Simulation summary

Task: estimate the r2SCAN + harmonic transition-state theory result for a Ge dangling bond (backed by two Si and one Ge) near the interface of SiO2 on relaxed Si0.25Ge0.75(001) (0.9 Å into the Si0.25Ge0.75 from interface 1, total charge +1, reaction: Ge-H + H on an anion → bare Ge + H2) (remark: one path at one site in one model; only H's modes are counted; no tunnelling; the same calculation in HSE06 missed its lab check).
Answer: reverse-rate isotope ratio, H over D, at T = 125 °C 2.0 and reverse-rate isotope ratio, H over D, at T = 400 °C 2.0

Task: estimate the RPBE on r2SCAN+rVV10 geometries result for single Al atom on defective monolayer h-BN (free-standing, 4-atom vacancy: one B and its three first neighbours) (remark: not checked against measurements).
Answer: barrier to cross the sheet from its landing position 2.05 eV

Q: What does LAK on r2SCAN geometries give for an O atom (bonded to 2 In and 1 Zn at 1.93 to 2.13 Å) in InGaZnO4 (amorphous, quench rate = 270 K/ps) (defect-free, quenched sample 6) (remark: such values missed their lab check; a learned potential made the glass)?
A: The ¹⁷O NMR quadrupolar coupling parameter C_Q is 3.45 MHz.

Task: estimate the DFT (r2SCAN) result for a Ga atom (with a share of the trapped electrons; neighbours O at 1.90, 1.91 and 1.96 Å; nearest metal Ga at 2.49 Å; 1.59 Å from the defect) at an O vacancy holding one H (charge -1; as H on metal; the missing O was bonded to 3 Ga; nearest metals Ga at 1.6 Å, Ga at 1.6 Å, Ga at 2.1 Å, Ga at 3.3 Å and Ga at 3.4 Å) in Ga2O3 with an amorphous structure (remark: not checked against measurements; a learned potential made the glass; metals trap two of the electrons, and in HSE06 such forms are almost never as stable as charge +1; without the cell's charged background, about 0.2 eV higher per unit of positive charge; with the core hole its sign may differ).
Answer: Ga 1s binding energy shift in the initial-state approximation, relative to the Ga mean in the pristine film 0.14 eV and Ga 1s BE shift (initial state only, same atom, defective minus pristine) -0.12 eV

Q: What does rev-vdW-DF2 give for the CH3CH* → CH3C* + H* step on the Al-terminated γ-TiAl(110) slab (remark: this method missed its lab check)?
A: The activation energy from the adsorbed reactant is 0.41 eV.

Q: What does LAK on r2SCAN geometries give for an In atom (bonded to 5 O; to 6 O without the defect; 2.39 Å from the defect) at an O vacancy (charge 0; the missing O was bonded to 2 In and 2 Zn; nearest metals Zn at 1.6 Å, In at 1.7 Å, In at 2.4 Å, Zn at 2.4 Å and Zn at 3.7 Å) in amorphous oxide with a metal composition of In:Ga:Zn = 2:1:3 (remark: such values missed their lab check, which had only other elements; a learned potential made the glass)?
A: The C_Q(¹¹⁵In) is -137 MHz.

Task: estimate the ωB97M-V without VV10//ωB97X-D3(BJ) result for gaseous Mo(NH3) (name: amminemolybdenum) (remark: a ground state's spin is unsure).
Answer: permanent electric dipole moment 5.39 D

Q: What does hybrid DFT (HSE06) give for interstitial Fe in Si2ON2 (disilicon dinitride oxide) [Cmc21] (with the pure elements as reservoirs) (remark: a lower state may be missing; a hybrid suits this metal reservoir poorly; not checked against measurements)?
A: The energy of formation for net charge -3 with the electron chemical potential at the VBM is 20.95 eV.